Computed values

Crystal & Symmetry & experimental value & Method & Remark & Result \\
\hline
rutile RuO$_{2}$(110) deposited on orthorhombic CuTe(001), coincidence cell 2 & - & - & r2SCAN+rVV10 & - & work of separation 0.468 J/m²; shortest distance across 2.49 Å; contact potential 0.793 eV \\
cubic Ca(111) deposited on cubic AuZn(111) & - & - & r2SCAN+rVV10 & - & work of separation 2.52 J/m²; shortest distance across 2.75 Å; contact potential -1.43 eV \\
Fm-3m Al(111) on I-42d CuAlS2(101) & - & - & r2SCAN+rVV10 & this method failed a lab check: work of separation & work of separation 1.00 J/m² \\
ErAl3 & Pm-3m & saturation moment per atom 1.55 μB (saturation reported difficult to reach) & r2SCAN & 4f moments left out & net magnetic moment 0.0 μB/atom \\
rock-salt MgO(100) deposited on hexagonal InN(11$\bar{2}$0) & - & - & r2SCAN+rVV10 & - & work of separation 0.856 J/m²; shortest distance across 2.25 Å; interface dipole -0.591 eV \\
cubic TiN(100) deposited on cubic TiRu(100) & - & - & r2SCAN+rVV10 & - & work of separation 4.75 J/m²; shortest distance across 2.00 Å; contact potential -1.12 eV \\
monoclinic ZrO$_{2}$(11$\bar{1}$) deposited on monoclinic InTaO$_{4}$(11$\bar{1}$) & - & - & r2SCAN+rVV10 & - & work of separation 2.09 J/m²; shortest distance across 1.97 Å; interface dipole -0.123 eV \\
rhombohedral InF$_{3}$(01$\bar{1}$2) deposited on rhombohedral CaSnF$_{6}$(01$\bar{1}$2) & - & - & r2SCAN+rVV10 & - & work of separation 1.24 J/m²; shortest distance across 2.13 Å; interface dipole -0.561 eV \\
I4/mmm Hf3Te2(001) on P4/nmm LaOBr(001) & - & - & r2SCAN+rVV10 & - & shortest distance across 3.70 Å; interface dipole 0.0803 eV \\
Cd$_{3}$Zn$_{13}$O$_{2}$S$_{14}$ & P$\bar{4}$m2, tetragonal & - & r2SCAN & - & bulk modulus 80 GPa \\
cubic InAs(110)/orthorhombic Zn$_{2}$SnO$_{4}$(010) [spinel (110)] heterojunction & - & - & r2SCAN+rVV10 with HSE06 band edges & - & valence offset (film less substrate) 2.00 eV; conduction offset (film less substrate) -0.526 eV \\
cubic C(110)/chalcopyrite CuAlTe$_{2}$(110) heterojunction & - & - & r2SCAN+rVV10 with HSE06 band edges & - & valence offset (film less substrate) -0.246 eV; conduction offset (film less substrate) 2.95 eV \\
orthorhombic SrNbO$_{3}$(010) deposited on cubic SrTiO$_{3}$(100) & - & - & r2SCAN+rVV10 & this method failed a lab check: work of separation & work of separation 3.33 J/m² \\
perovskite Ti$_{3}$AlC(100) deposited on rock-salt MgO(100), coincidence cell 2 & - & - & r2SCAN+rVV10 & - & shortest distance across 2.02 Å; interface dipole 2.18 eV \\
TiO$_{2}$(110) (P4$_{2}$/mnm) deposited on hexagonal BN(0001) & - & - & r2SCAN+rVV10 & - & work of separation 0.307 J/m²; shortest distance across 2.88 Å; interface dipole 0.0189 eV \\
cubic LaAlO$_{3}$(100) deposited on SiO$_{2}$(001) (P4$_{3}$2$_{1}$2) & - & - & r2SCAN+rVV10 & - & shortest distance across 1.60 Å \\